Calculated properties

NiRh4IrGa2 (space group P4/mmm) | r2SCAN | formation energy from the elements -0.3 eV/atom